HSE06 run on baddeleyite (ZrO2), nitrogen replacing oxygen paired with fluorine at an interstitial site (remark: N_O–F_i can rearrange into a lower defect) finished: metastable transition level above valence band (+2/+1) = 3.06 eV, metastable transition level below conduction band (+2/+1) = 2.15 eV, metastable transition level above valence band (-1/-2) = 2.03 eV, metastable transition level below conduction band (-1/-2) = 3.17 eV
r2SCAN run on GaAs (gallium arsenide), tellurium replacing arsenic paired with an arsenic monovacancy (remark: the host may rearrange around Te_As–v_As(0); Te_As–v_As can rearrange into a lower defect) finished: metastable transition level above valence band (+1/0) = 0.19 eV